Computed values

formula  case  method  remark  log10 relative uptake rate (H-terminated Si vs. SiO2, 150 °C, lower limit)  log10 relative uptake rate (H-terminated Si vs. SiO2, 250 °C, lower limit)  log10 relative uptake rate (H-terminated Si vs. SiO2, 350 °C, lower limit)  upper bound on log10 of the ratio of the uptake rate on H-terminated Si to that on SiO2 at 150 °C  upper bound on log10 of the ratio of the uptake rate on H-terminated Si to that on SiO2 at 250 °C  upper bound on log10 of the ratio of the uptake rate on H-terminated Si to that on SiO2 at 350 °C
Si(100)-(2×1) surface with two H per dimer (one on each atom) versus an amorphous SiO2 surface with 4.1 OH sites per nm²  initial uptake of trichloro(cyclopentadienyl)hafnium with no inhibitor, gas-phase precursor at a pressure of 10 Pa  transition-state theory on ωB97M-V//r2SCAN+rVV10 (no better than guessing on published processes)  r2SCAN+rVV10 missed its lab check on sticking probabilities; first steps on ideal surfaces, not a film's selectivity; one patch of a glass that a learned potential made; the limits are for a further step that takes 1 s or no time; the slab has a lower form; this approach missed its lab check on selectivity; uptake on H-terminated Si may be too low; uptake on SiO2 may be too low  -21.6  -19.8  -18.6  -12.2  -9.7  -8.0